PBEsol run on CaPdGe in P2₁/c, No. 14 finished: bulk modulus = 67 GPa
r2SCAN run on Sc₅Co₄Ga(110) surface in P4/mmm, No. 123, film 4.4 angstroms in thickness finished: surface energy = 1.67 J/m²
r2SCAN+D3(BJ)-ATM run on SiO₂ in Ibam, No. 72, Bi at the Si position (Bi_{Si}) (site 1 of 2), on 1 of 12 sublattice sites finished: net spin moment of the cell = 1 μB, largest spin moment on one atom = 0.257 μB
SG4 run on KScO₂(11-20) surface in P6₃/mmc, No. 194, film 6.4 angstroms in thickness (remark: doubtful: it includes the strain energy of another functional's geometry) finished: surface energy = 0.85 J/m²
r2SCAN+rVV10 run on Ca₂Au₃Ga₄Al in P-4m2, No. 115, neutral O interstitial (Oᵢ), 30-site supercell, all Δμ = 0 relative to the elemental phases (remark: doubtful: it includes the strain energy of another functional's geometry) finished: formation energy = -3.43 eV
r2SCAN run on Cu2InBSe4 in I-4, Br substituting for Se, 1 in 20 finished: net spin moment of the cell = 0.926 μB, largest spin moment on one atom = 0.307 μB
HSEsol+SOC run on Sc₃PdO, slab cut parallel to the (100) plane, ~9 Å thick, indexed on the ordered crystal's axes, outermost Sc replaced by Bi finished: density of states within about 0.2 eV of the Fermi level = 0.460 states/eV per atom
HISS run on Ba₂SrZn₂Ga₂ in R-3m, No. 166 finished: density of states within about 0.2 eV of the Fermi level = 0.603 states/eV per atom
BEEF-vdW run on Ti₃Cu₂Al₄ in C2/m, No. 12 finished: density of states within about 0.2 eV of the Fermi level = 0.630 states/eV per atom
HSE06 run on La₂Ir₃AgSb₄ in P-4m2, No. 115, In at the Ir position (In_{Ir}) (4-fold site), on 1 of 12 sublattice sites finished: density of states within about 0.4 eV of the Fermi level = 0.311 states/eV per atom
HLE17 run on NaAlPb₂O₆ in R3, No. 146, neutral Al antisite on the Pb site (Al_{Pb}) (site 2 of 2), 40 atoms/cell finished: net spin moment of the cell = 1 μB, largest spin moment on one atom = 0.265 μB
r2SCAN run on wolframite-type ScNbO₄(110) surface in P2/c, No. 13, film 3.7 angstroms in thickness finished: electron affinity = 3.56 eV
HSE06 run on Co₂Ag(10-10) surface in P-3m1, No. 164, film 6.8 angstroms in thickness (remark: doubtful: the cells may be in different spin or electronic states, so their differences needn't come from the stated change) finished: magnetic moment = 1.35 μB per atom
HSE06+D3(BJ) run on NbSn₃S₇Se in P3m1, No. 156, Bi at the Sn position (Bi_{Sn}) (site 3 of 3), on 1 of 9 sublattice sites finished: density of states within about 0.4 eV of the Fermi level = 0.188 states/eV per atom
HSE06 run on Nb₈Ir(010) surface in Fmmm, No. 69, film 9.7 angstroms in thickness finished: calculated band gap = 0.00 eV
HSE06 run on Au₄Cu₃(100) surface in I4/mmm, No. 139, film 7.3 angstroms in thickness finished: density of states within about 0.2 eV of the Fermi level = 0.233 states/eV per atom
optPBE-vdW run on BaCaZnP₂(100) surface in Cmc2₁, No. 36, film 8.3 angstroms in thickness finished: electron affinity = 2.86 eV
HISS run on Ba2CuP2O8 in C2/m, (001) surface, 6.6 Å film (remark: not the ground state) finished: ionization energy = 7.36 eV
PBEsol run on Eu5Pd2 in C2/c, (001) surface, 7.6 Å film finished: density of states within about 0.2 eV of the Fermi level = 2.570 states/eV per atom, spin polarisation near the Fermi level = 74.82 %, largest spin moment on one atom = 6.923 μB
PBEsol run on La4Pt3Ag in Pmm2, Mg substituting for Ag, 1 in 4 finished: density of states within about 0.4 eV of the Fermi level = 0.801 states/eV per atom
r2SCAN run on In₃Ga₃P₂As₄ in P3m1, No. 156 finished: lattice constant a = 4.102 Å, lattice constant c = 20.34 Å
rVV10 run on V3B2 in P4/mbm finished: density of states within about 0.4 eV of the Fermi level = 0.405 states/eV per atom
PBEsol run on Sr₃Au₂ in R-3, No. 148, Ag at the Au position (Ag_{Au}), on 1 of 12 sublattice sites finished: density of states within about 0.4 eV of the Fermi level = 0.683 states/eV per atom
r2SCAN+rVV10 run on Nb₂CrMn in P4/mmm, No. 123 finished: density of states within about 0.4 eV of the Fermi level = 0.683 states/eV per atom